DFT results

| Crystal | Space group | System | Functional | Band gap change under 1% in-plane tensile strain [meV] |
|---|---|---|---|---|
| Lu8Y7FeO16(O2)8 | Cm | plane: (2 0 -1) | r²SCAN | -20 |